When HfInTe$_{2}$ [R$\bar{3}$m] (cell parameters taken from HfInSe$_{2}$) is calculated with PBEsol, the DOS within ~0.2 eV of E$_{F}$ is 0.443 states/eV per atom, the average Fermi velocity is 7.146 10⁵ m/s, the intraband plasma frequency ω$_{p}$ (isotropic average) is 4.988 eV, the ħω_p,ab is 5.133 eV, the c-axis unscreened plasma energy is 4.684 eV and the product of resistivity and electron mean free path, averaged over directions is 15.05 10⁻¹⁶ Ω m².
When Ta2Co [I4/mcm] is calculated with r²SCAN-L, the DOS within ~0.2 eV of E$_{F}$ is 0.872 states/eV per atom.
We ran r²SCAN on BaPt4Cd [F-43m] (+2% biaxial strain in the (001) plane, other dimensions held) and found that its DOS within ~0.2 eV of E$_{F}$ is 0.722 states/eV per atom, its strain energy is 13.60 meV atom⁻¹ and its ⟨σ$_{∥}$⟩ (tension positive) is 5.305 GPa.
We ran r²SCAN on IrRu2 [Immm] and found that its DOS within ~0.2 eV of E$_{F}$ is 0.910 states/eV per atom, its average Fermi velocity is 6.011 10⁵ m/s, its intraband plasma frequency ω$_{p}$ (isotropic average) is 9.565 eV and its product of resistivity and electron mean free path, averaged over directions is 4.201 10⁻¹⁶ Ω m².
When BaAsF [Cmcm] (+2% biaxial strain in the (001) plane, other dimensions held) is calculated with r²SCAN (remark: doubtful), the DOS within ~0.2 eV of E$_{F}$ is 0.169 states/eV per atom.
When PdCuAl$_{2}$ [P4/mmm] (cell parameters taken from PdCuZn$_{2}$) is calculated with WC, the DOS within ~0.2 eV of E$_{F}$ is 0.226 states/eV per atom and the average Fermi velocity is 11.00 10⁵ m/s.
When TaMo3 [Immm] (+4.5% shear strain between [010] and [001]) is calculated with r²SCAN, the DOS within ~0.2 eV of E$_{F}$ is 0.447 states/eV per atom, the average Fermi velocity is 7.464 10⁵ m/s, the strain energy is 15.51 meV atom⁻¹ and the shear stress σ$_{s}$ is 6.853 GPa.
We ran PBEsol on SrGaB$_{2}$O$_{6}$ [R$\bar{3}$] (+1% equibiaxial strain in (0001)) and found that its DOS within ~0.2 eV of E$_{F}$ is 0.735 states/eV per atom, its strain energy is 1.479 meV atom⁻¹ and its ⟨σ$_{∥}$⟩ (tension positive) is 1.943 GPa.
When Sc4P3S [Cmmm] is calculated with r²SCAN, the DOS within ~0.2 eV of E$_{F}$ is 0.214 states/eV per atom.
We ran OFR2 on TaPd$_{2}$ [Immm] and found that its DOS within ~0.2 eV of E$_{F}$ is 0.582 states/eV per atom and its average Fermi velocity is 5.275 10⁵ m/s.
We ran SCAN on Cr$_{4}$N [Cmmm] and found that its DOS within ~0.2 eV of E$_{F}$ is 1.105 states/eV per atom.
We ran HSE06 on Sc$_{3}$AsS$_{2}$ [Immm] and found that its DOS within ~0.2 eV of E$_{F}$ is 0.363 states/eV per atom, its Hill-averaged shear modulus G$_{H}$ is 65.41 GPa, its Young's modulus (Voigt–Reuss–Hill average) is 161.6 GPa, its VRH Poisson's ratio is 0.235, its longitudinal wave speed c$_{L}$ in a polycrystal is 6.780 km/s and its polycrystalline shear wave velocity is 3.990 km/s.